Simulation summary

| formula | symmetry | system | method | remark | result |
|---|---|---|---|---|---|
| Pd8ZnIn2 | - | (110)-oriented film, about 12 Å thick (on the ordered crystal's own axes), with Cd for the outermost In | r2SCAN meta-GGA | - | vacuum work function 4.51 eV |
| Mg2HfO4 | #141 | - | DFT (PBEsol) | - | calculated largest gap near E_F 4.367 eV; calculated gap between the highest occupied and lowest unoccupied levels 4.367 eV |
| (10-10) CoPtCu4 surface | #164 | 13.5 Å film | r2SCAN meta-GGA | - | density of states within about 0.2 eV of the Fermi energy 0.474 states/eV per atom; spin polarization P close to the Fermi level -30.01 %; maximum spin magnetic moment on a single atom 1.974 μ_B |
| AcFBrI | - | sheet | HISS | doubtful | E_vac − E_CBM 2.64 eV |